r2SCAN+rVV10 run on otherwise clean (110)-oriented GaAs surface, reaction H* + H* → H2(g) (recombinative desorption) at two bonded surface atoms (Ga-H and Bi-H), periodic surface cell, 1.35 nm² finished: R(H-H) in the transition-state geometry, new bond = 1.23 Å, transition-state interatomic distance of the Ga–H bond broken in the reaction = 1.66 Å, transition-state interatomic distance of the Bi–H bond broken in the reaction = 2.12 Å, lower bound on the imaginary frequency of the transition state = 1069 1/cm